DFT results

With DFT (LDA), we obtain for a neutral Hg-on-Li antisite in LiHg2AlSe4 (space group I-4) (40-atom cell, from the pure elements) (remark: doubtful: it includes the strain energy of another functional's geometry) a defect formation energy of 2.3 eV.
With DFT-r2SCAN, we obtain for a neutral Cu-on-Rh antisite defect (Cu_{Rh}) in RhCu₂Al₄ (space group Cmmm) (42 atoms per supercell, pure elements as reference) a defect formation energy of 2.1 eV.
Calculations on a neutral Ge vacancy (site 1 of 2) in Mn2FeGe3 (space group Cmmm) (36-atom cell, from the pure elements) with DFT-HSE06 (remark: doubtful: it includes the strain energy of another functional's geometry) yield a defect formation energy of 1.5 eV.
With DFT-PBEsol, we obtain for a neutral Ni-on-Si antisite in Ni6BSi2 (space group P31m) (27-atom cell, from the pure elements) a defect formation energy of 2.1 eV.
With DFT-HSE06, we obtain for the neutral Pb vacancy (V_{Pb}) (site 2 of 4) in Pb₇HgTe₈ (space group Pmmm) (32 atoms per supercell, pure elements as reference) (remark: doubtful: it includes the strain energy of another functional's geometry) a defect formation energy of 2.4 eV.
Calculations on a neutral Hf vacancy (next to 2 B and 3 N) in Hf4BN2 (space group Cmcm) (42-atom cell, from the pure elements) with DFT-r2SCAN yield a defect formation energy of 3.6 eV.
Calculations on the neutral Se vacancy (V_{Se}) (site 7 of 7) in WMo₃Se₇Te (space group Pm) (24 atoms per supercell, pure elements as reference) with r²SCAN+rVV10 yield a defect formation energy of 3.2 eV.
With DFT-r2SCAN, we obtain for the neutral Ga vacancy (V_{Ga}) (8-fold site) in Mg₄LaGa₃ (space group P4/mmm) (32 atoms per supercell, pure elements as reference) (remark: doubtful) a defect formation energy of 1.4 eV.
With WC, we obtain for the neutral Y vacancy (V_{Y}) in Y₂AgSn (space group P4/mmm) (32 atoms per supercell, pure elements as reference) (remark: doubtful: it includes the strain energy of another functional's geometry) a defect formation energy of 2.0 eV.
With DFT-PBEsol, we obtain for a neutral Al-on-Ti antisite defect (Al_{Ti}) in TiCo₄Al₃ (space group I4/mmm) (32 atoms per supercell, pure elements as reference) a defect formation energy of 0.1 eV.
With SevenNet-0 (machine-learned potential), we obtain for a neutral Ga-on-Co antisite in Co3Ga3Ge (space group R-3m) (28-atom cell, from the pure elements) a defect formation energy of 1.9 eV.
Calculations on the neutral Bi vacancy (V_{Bi}) in Zr₂BiO₂ (space group I4/mmm) (25 atoms per supercell, pure elements as reference) with DFT-r2SCAN yield a defect formation energy of 2.3 eV.
Calculations on the neutral Ni vacancy (V_{Ni}) in TaNbNi (space group Fmmm) (36 atoms per supercell, pure elements as reference) with DFT-PBEsol yield a defect formation energy of 2.6 eV.
Calculations on a neutral Cr-on-V antisite in V2Cr3 (space group I4/mmm) (25-atom cell, V-rich) with SCAN (remark: doubtful: it includes the strain energy of another functional's geometry) yield a defect formation energy of 0.3 eV.
Calculations on a neutral native Ni interstitial (Niᵢ) in Sc₄RhNi₂ (space group R3̄m) (28 atoms per supercell, pure elements as reference) with OFR2 (remark: doubtful: it includes the strain energy of another functional's geometry) yield a defect formation energy of -1.1 eV.
With DFT-r2SCAN, we obtain for the neutral H interstitial (Hᵢ) in InGaN₂ (space group Pc) (32 atoms per supercell, pure elements as reference) a defect formation energy of 1.6 eV.